Calculated properties

Compound & Symmetry & System & Functional & Remark & Result \\
\hline
Sr2AgP & R-3m, #166 & - & DFT (PBEsol) & - & shear modulus (VRH average) 16.24 GPa; VRH Young's modulus 41.07 GPa; elastic tensor component C11 58.59 GPa; elastic tensor component C12 18.11 GPa; elastic tensor component C13 20.98 GPa \\
Sr3Ga3Ge2SbO14 & P321, #150 & (0001) biaxial strain, ε = +3% & r²SCAN+D3(BJ) & - & E(ε) − E(0) 12.18 meV per atom; average of the two in-plane principal stresses (tension taken as positive) 4.653 GPa \\
Pb3Cl3IBr2 & R3 & - & rVV10 & - & average electron effective mass 0.41 m₀ \\
YZrBi & I4/mmm, #139 & in the ScZrBi lattice & r2SCAN meta-GGA & - & calculated E_gap 0.00 eV \\
In4NAs3 & R3m, #160 & (0001) biaxial strain, ε = -0.8% & optB88-vdW & - & electronic DOS in a window of about ±0.2 eV centered on the Fermi energy 0.116 states/eV per atom; E(ε) − E(0) 1.105 meV per atom; average of the two in-plane principal stresses (tension taken as positive) -0.857 GPa \\
K3LuBi2O8 & P-3m1, #164 & - & r2SCAN meta-GGA & - & crystallographic density Dx 5.594 g cm⁻³; nearest-neighbor distance averaged over all atoms 2.141 Å; lattice parameter along the a axis 6.092 Å; cell length c 7.742 Å; average of the 4 shortest interatomic distances from the Bi site 1.988 Å \\
Al3PAs2 & I-4m2, #119 & - & DFT-LDA & doubtful & average electron effective mass 0.32 m₀ \\
Au2Ag8InSb & C2/m, #12 & P = 10 GPa & HSE12 & doubtful & electronic DOS in a window of about ±0.4 eV centered on the Fermi energy 0.184 states/eV per atom \\
ZrTi2Pt3Si3 & P3m1 & - & DFT (PBEsol) & - & ε(0) 22.3 \\
Mg3Nb2O8 & R-3m, #166 & - & r2SCAN meta-GGA & - & formation energy from the elements -2.92 eV/atom \\
Ag3PoF & Pm-3m, #221 & - & DFT (PBEsol) & - & volume per atom 19.7 Å³/atom \\
MgScAuCu & F-43m, #216 & - & HSE06 hybrid DFT & - & formation energy from the elements -0.51 eV/atom \\
TiSiC2 & P63mc, #186 & P = 10 GPa & GLLB-SC & - & calculated direct gap Eg,dir 1.984 eV \\
TiCu3In4 & P4/mmm, #123 & - & HSE06 hybrid DFT & - & electronic DOS in a window of about ±0.2 eV centered on the Fermi energy 0.370 states/eV per atom \\
Fe6AlGaSi4 & I4/mmm & +3% uniaxial strain along [001] & HSE06 hybrid DFT & - & lowest Γ-point phonon frequency excluding acoustic modes (imaginary reported as negative) 143.8 1/cm \\
CaZn2In & P4/mmm, #123 & - & r2SCAN meta-GGA & - & formation energy from the elements -0.17 eV/atom \\